Calculated properties

Formula & Space group & Theory & Electronic permittivity in HSE06 & experiment \\
\hline
Ti₃GeO₈ & Cmmm & HSE06, on the structure from r2SCAN+rVV10 & 5.50 & - \\
LaYO2(O2) & Cm & HSE06, on the structure from r2SCAN & 3.77 & - \\
SnO & Pca2₁ & HSE06, on the structure from r2SCAN+rVV10 & 5.99 & - \\
AsPO5 & P212121 & HSE06, on the structure from r2SCAN & 2.96 & - \\
chalcopyrite ZnSiAs₂ & I4̄2d & HSE06, on the structure from r2SCANh & 10.21 & electronic permittivity 10.308 (in the basal plane) \\
orthorhombic GdAlO₃ & - & HSE06, on the structure from r2SCAN & 3.93 & - \\
CdTi2O5 & Cmcm & HSE06, on the structure from r2SCAN+rVV10 & 4.64 & - \\
SnAs4O12 & Pbcn & HSE06, on the structure from r2SCAN & 3.00 & - \\
ordered AgAlSe₀.₅S₁.₅ & C2 & HSE06, on the structure from r2SCAN & 5.22 & - \\
Mg₃V₂O₈ & Cmce & HSE06, on the structure from r2SCAN & 3.44 & - \\
Ge2TeSe2 & Cc & HSE06, on the structure from r2SCAN+rVV10 & 6.53 & - \\
CdAlSbS & R3m & HSE06, on the structure from r2SCAN+rVV10 & 7.31 & - \\
inverse spinel NiFe₂O₄ & Imma & HSE06, on the structure from r2SCAN+U & 5.34 & NiFe2O4 (spinel, Fd-3m): electronic permittivity 7 (at 5000 nm, real part at about 5 um, above lattice modes, infrared optical constants) \\
Ca3Ga2Ge3O12 & Ia-3d & HSE06, on the structure from r2SCAN & 3.35 & - \\
Sr₉Cu₂Zn₄O₁₄ & C2/m & HSE06, on the structure from r2SCAN & 3.60 & - \\
karrooite (MgTi₂O₅) & - & HSE06, on the structure from r2SCAN+rVV10 & 4.30 & - \\
LuCuS₂ & P3m1 & HSE06, on the structure from r2SCANh & 6.64 & - \\
ZnBeSe2 & I-42d & HSE06, on the structure from HSEsol & 5.86 & - \\
Pr2Ti2O5S2 & I4/mmm & HSE06, on the structure from r2SCANh & 5.64 & - \\
Be2Si2AsP3 & C2 & HSE06, on the structure from r2SCANh & 8.58 & - \\
monoclinic NaSbS₂ & - & HSE06, on the structure from r2SCAN+rVV10 & 6.96 & - \\
SiS & Pnma & HSE06, on the structure from r2SCAN+D4 & 12.72 & - \\
calcite-type FeBO₃ & - & HSE06, on the structure from r2SCAN+U & 4.42 & - \\
gamma-Ca₃(PO₄)₂ & - & HSE06, on the structure from r2SCAN & 2.93 & - \\